Computed values

Ti3SnS8 (P-3m1), sheet, 1 layer by r2SCAN+rVV10 → electron affinity (EA) 6.27 eV